cobalt monoaluminide (CoAl) (space group C2/m) was studied in LDA, where its density of states within about 0.2 eV of the Fermi energy equals 0.880 states/eV per atom, its ⟨v_F⟩ equals 2.310 10⁵ m/s, its spin polarisation near the Fermi level equals -23.71 % and its largest atomic spin magnetic moment equals 0.340 Bohr magnetons.
Within LDA (VWN), the WMo (010) surface (space group Cmmm) (6.7-Å-thick slab) is found to have a density of states within about 0.2 eV of the Fermi energy of 0.902 states/eV per atom.
Within PBE+SOC, the (0001) surface of Li5Sn2 (space group R-3m) (6.6 Å film) is found to have a density of states within about 0.2 eV of the Fermi energy of 0.409 states/eV per atom.
Within WC, TiFeB₂ (space group Pmn2₁) (remark: not the ground state) is found to have a density of states within about 0.2 eV of the Fermi energy of 0.602 states/eV per atom, a spin polarisation near the Fermi level of 5.91 % and a largest atomic spin magnetic moment of 1.260 Bohr magnetons.
Within GGA-PBE, the (110) surface plane of nickel disilicide (NiSi₂) (space group Fm3̄m) (7.6-Å-thick slab) is found to have a density of states within about 0.2 eV of the Fermi energy of 0.265 states/eV per atom.
The (010) surface of CoNiAl2 (space group Pmc21) (9.8 Å film) was studied in r²SCAN, where its density of states within about 0.2 eV of the Fermi energy equals 0.490 states/eV per atom.
Within GGA-PBE, the (11-20) surface of hexagonal MnNiGe (space group P63/mmc) (4.1 Å film) is found to have a density of states within about 0.2 eV of the Fermi energy of 0.840 states/eV per atom, a spin polarisation near the Fermi level of -40.01 % and a largest atomic spin magnetic moment of 3.177 Bohr magnetons.
Within GGA-PBE, the (100) surface of Ti2GaSeS2 (space group C2) (7.1 Å film) is found to have a density of states within about 0.2 eV of the Fermi energy of 0.646 states/eV per atom.
the bcc elemental iron (111) surface (space group Im3̄m) (8.9-Å-thick slab) was studied in GGA-PBEsol, where its density of states within about 0.2 eV of the Fermi energy equals 1.262 states/eV per atom, its spin polarisation near the Fermi level equals 13.68 % and its largest atomic spin magnetic moment equals 2.704 Bohr magnetons.
Within GGA-PBE, the fcc cobalt metal (001) surface (8.7-Å-thick slab) is found to have a density of states within about 0.2 eV of the Fermi energy of 1.147 states/eV per atom, a spin polarisation near the Fermi level of -75.00 % and a largest atomic spin magnetic moment of 1.823 Bohr magnetons.
Within GGA-PBEsol, the HfNbC₂ (110) surface (space group P4/mmm) (4.5-Å-thick slab) is found to have a density of states within about 0.2 eV of the Fermi energy of 0.320 states/eV per atom.
the FeTi₂S₄ (001) surface (space group C2/m) (5.1-Å-thick slab) was studied in vdW-DF-C09, where its density of states within about 0.2 eV of the Fermi energy equals 0.694 states/eV per atom.
The (110) surface of rock-salt TaC (space group Fm-3m) (14.3 Å film) was studied in LDA, where its density of states within about 0.2 eV of the Fermi energy equals 0.387 states/eV per atom.
A thin (111)-oriented layer of PdAu₃ (about 9 Å thick, with cadmium in place of the outermost gold) was studied in LDA (remark: doubtful), where its density of states within about 0.2 eV of the Fermi energy equals 0.402 states/eV per atom.
Within GGA-PBEsol, the (100) surface of TaTiSi2 (space group Cmmm) (10.7 Å film) is found to have a density of states within about 0.2 eV of the Fermi energy of 0.662 states/eV per atom.
TiRhCoAl (space group P4mm) was studied in r²SCAN, where its density of states within about 0.2 eV of the Fermi energy equals 0.585 states/eV per atom and its ⟨v_F⟩ equals 2.886 10⁵ m/s.
Within LDA, the IrSi₂ (111) surface (space group Fm3̄m) (6.6-Å-thick slab) is found to have a density of states within about 0.2 eV of the Fermi energy of 0.505 states/eV per atom.
the Pt₂GeSi (010) surface (space group P2₁/m) (3.6-Å-thick slab) was studied in optB88-vdW, where its density of states within about 0.2 eV of the Fermi energy equals 0.586 states/eV per atom.
Within GGA-PBE, the NbW (100) surface (space group Cmmm) (11.2-Å-thick slab) is found to have a density of states within about 0.2 eV of the Fermi energy of 1.171 states/eV per atom.
Within GGA-PBEsol, the ZrTi₂N₃ (001) surface (space group Immm) (9.3-Å-thick slab) is found to have a density of states within about 0.2 eV of the Fermi energy of 0.366 states/eV per atom.
the CrWB₂ (010) surface (space group Amm2) (6.1-Å-thick slab) was studied in GGA-PBE (remark: doubtful), where its density of states within about 0.2 eV of the Fermi energy equals 0.750 states/eV per atom.
A 2D slab of SbGaSe₂Te (space group R3m) (2L) was studied in PBE+D4 (remark: doubtful), where its density of states within about 0.2 eV of the Fermi energy equals 0.163 states/eV per atom.
Within PW91, the BeHg₂Zn (001) surface (space group P2₁) (12.6-Å-thick slab) is found to have a density of states within about 0.2 eV of the Fermi energy of 0.326 states/eV per atom.
the MnP-type platinum monosilicide (010) surface (3.6-Å-thick slab) was studied in GGA-PBEsol, where its density of states within about 0.2 eV of the Fermi energy equals 0.615 states/eV per atom.
Within GGA-PBEsol, BaAl₄ (space group I4/mmm) is found to have a density of states within about 0.2 eV of the Fermi energy of 0.271 states/eV per atom.
Within GGA-PBEsol, 3R-tantalum(IV) selenide (space group R3m) is found to have a density of states within about 0.2 eV of the Fermi energy of 0.788 states/eV per atom and a ⟨v_F⟩ of 2.772 10⁵ m/s.
Within r²SCAN, the TaNbRu₂ (110) surface (space group P4/mmm) (8.7-Å-thick slab) is found to have a density of states within about 0.2 eV of the Fermi energy of 0.941 states/eV per atom.
A (110) film of V2CB (about 8 Å thick ({100} on the underlying cubic axes), with Cr for the outermost V) was studied in LDA, where its density of states within about 0.2 eV of the Fermi energy equals 0.705 states/eV per atom and its largest atomic spin magnetic moment equals 0.004 Bohr magnetons.
the RbFe₂As₂ (101) surface (space group I4/mmm) (10.7-Å-thick slab) was studied in GGA-PBEsol (remark: doubtful), where its density of states within about 0.2 eV of the Fermi energy equals 0.775 states/eV per atom, its spin polarisation near the Fermi level equals -21.49 % and its largest atomic spin magnetic moment equals 2.195 Bohr magnetons.
Within GGA-PBE, the CoPtAl₂ (110) surface (space group P4/mmm) (8.5-Å-thick slab) is found to have a density of states within about 0.2 eV of the Fermi energy of 0.459 states/eV per atom, a spin polarisation near the Fermi level of -4.35 % and a largest atomic spin magnetic moment of 0.313 Bohr magnetons.
Within GGA-PBEsol, the B1 scandium(III) nitride (001) surface (13.4-Å-thick slab) is found to have a density of states within about 0.2 eV of the Fermi energy of 0.016 states/eV per atom.
the 4H-metallic silver (0001) surface (space group P6₃/mmc) (16.5-Å-thick slab) was studied in LDA (VWN), where its density of states within about 0.2 eV of the Fermi energy equals 0.293 states/eV per atom.